Computed values

free-standing (110) slab of monoclinic (P21/c) ZrO2 with 8 cation layers, 1-by-2 cell, both faces clean
functional: one-shot HSE06 on r2SCAN+rVV10 orbitals and geometries
remark: not checked against measurements; the k-mesh can miss a band edge
ionisation energy (mean of both faces): 6.79 eV
electron affinity E_vac − E_C (avg. of both sides): 1.46 eV
calculated energy gap (counting any surface states): 5.33 eV

freestanding Hf0.5Zr0.5O2 membrane with (010) faces and 4 cation layers, derived from the centrosymmetric Pbcn polymorph, clean slab, Hf and Zr on alternating planes, indexed to a 4.9 × 5.7 × 5.2 Å bulk cell
functional: r2SCAN+rVV10
remark: not checked against measurements; the k-mesh can miss a band edge
depth of the valence band maximum below the higher of the two surface vacuum levels: 7.27 eV
ionization energy (IE) on the side with the lower vacuum energy: 7.10 eV
electron affinity (EA) at the higher-vacuum-level face: 2.98 eV
electron affinity of the surface with the lower vacuum level: 2.81 eV
calculated energy gap (counting any surface states): 4.29 eV

free-standing (111) slab of monoclinic (P21/c) HfO2 with 5 cation layers, with 4 adsorbed HF per face in a 49 Å² surface unit cell
functional: r2SCAN+rVV10
remark: not checked against measurements; sensitive to the arrangement of H; the k-mesh can miss a band edge
ionisation energy (mean of both faces): 7.84 eV
electron affinity E_vac − E_C (avg. of both sides): 3.17 eV
calculated energy gap (counting any surface states): 4.67 eV